Computed values

When LaSb2O4Br (space group P4/mmm) is calculated with LDA (remark: without LO-TO splitting), the highest-frequency Γ mode without LO–TO splitting is 526 cm^-1. We ran HSE06 on Y2NBi (space group P4/nmm, no. 129) (-1% (110) biaxial strain) (remark: without LO-TO splitting) and found that its highest-frequency Γ mode without LO–TO splitting is 516 cm^-1. We ran r²SCAN+D3(BJ)-ATM on ordered Sn0.5Si0.25Ge0.25O2 (space group I-4m2, no. 119) (remark: without LO-TO splitting) and found that its highest-frequency Γ mode without LO–TO splitting is 976 cm^-1. When Ni5SiAs (space group P4/mmm, no. 123) is calculated with PET-OMat-S (machine-learned potential) (remark: without LO-TO splitting), the highest-frequency Γ mode without LO–TO splitting is 316 cm^-1.